Within r2SCAN, a tin-for-niobium substitution (Sn_Nb) in Nb2N (niobium subnitride) (space group P-31m, #162) is found to have a QTAIM atomic charge q(Sn) of 0.08 e, a local magnetic moment on Sn of 0 Bohr magnetons, a trace of the relaxation volume tensor of 4.4 Å³, a nearest Sn–N separation of 2.34 Å and a nearest Sn–Nb separation of 2.92 Å.
Within r²SCAN on r²SCAN+rVV10 geometries, a Sn atom (in Cl2Sn; bonded to 2 Cl, and to 2 Si and 2 Ti of the surface) of reacted SnCl4 (split into Cl2Sn (on Si and Ti) and 2 × Cl (on Ti)) on clean (001) face of TiSi2 in the C54 structure (coverage 0.64 per nm²) (remark: the thin slab distorts; the surface is metastable, as it has a lower form; other products may be lower) is found to have a net Bader charge of the tin atom in the ground state of 0.69 e, a Bader charge on core-ionised Sn, counting the hole's positive charge of 0.53 e and a ΔN_Bader of the adsorbate (core-hole state minus ground state, overestimates charge transfer) of 1.14.
Within r2SCAN, tin diffusion by exchange with a vacancy in ZrB2 (zirconium boride) (space group P6/mmm, #191) (on Zr's site, paired with a vacancy of Zr) is found to have a Q_Bader(Sn), lowest-energy state of 1.08 e, a μ(Sn) in the lowest-energy state of 0 Bohr magnetons, a relaxation volume in the lowest-energy state of -1.9 Å³, a shortest Sn-B distance in the lowest-energy state of 2.45 Å and a shortest Sn-Zr distance in the lowest-energy state of 3.00 Å.
A Sn atom (bonded to 4 N, and to 2 Cu of the surface) of intact adsorbed Sn(NMe2)4 on bare Cu(111) (coverage 0.67 per nm²) was studied in r²SCAN on r²SCAN+rVV10 geometries (remark: partly dissociated, with a bond stretched by over 18%; at best metastable, as a reacted form is lower), where its net Bader charge of the tin atom in the ground state equals 1.61 e, its Bader charge on core-ionised Sn, counting the hole's positive charge equals 1.67 e and its ΔN_Bader of the adsorbate (core-hole state minus ground state, overestimates charge transfer) equals 0.88.
Within r2SCAN, migration of the tin interstitial in NbC (columbium carbide) (space group Fm-3m, #225) is found to have a Q_Bader(Sn), lowest-energy state of -0.16 e, a μ(Sn) in the lowest-energy state of 0 Bohr magnetons, a relaxation volume in the lowest-energy state of 28.9 Å³, a shortest Sn-C distance in the lowest-energy state of 2.10 Å and a shortest Sn-Nb distance in the lowest-energy state of 2.56 Å.
Within r2SCAN, Ni-site Sn in amorphous Ni55W45 (mean over sites) (remark: a learned potential made the glass) is found to have a Bader effective charge of Sn, positive for electron loss of 0.14 e, a Sn Bader volume of 15.6 Å³, a Sn magnetic moment of 0 Bohr magnetons and a nearest-neighbor distance of Sn of 2.44 Å.